Calculated properties

We ran r2SCAN on BaMo3N6 [P6_322] and found that its lowest plasma energy E_p over electric-field directions is 1.27 eV, its planar-surface α_s is 66 %, its visible light transmittance of a film 200 nm thick is 2 %, its ratio of the two largest principal plasma energies (smaller/larger) is 1, its 555 nm reflectivity is 23 % and its −ε_1/ε_2 at 555 nm is 0.00.